compound; case; method; remark; solute segregation energy to the energetically preferred site from a substitutional site in bulk NiSi (negative if bound) [eV]
Zn replacing Ni at the (011) twin boundary in NiSi with the MnP structure; one solute atom per 0.66 nm²; DFT (PBEsol); not checked against measurements; -0.55